Computed values

compound & symmetry & theory & remark & mixing enthalpy with respect to R32 Sc4O3S3 and R32 Sc4O3Se3 [meV per atom] \\
\hline
Sc4O3SeS2 & C2, No. 5 & HSE06 hybrid DFT & doubtful: it includes the strain energy of another functional's geometry & 2.266 \\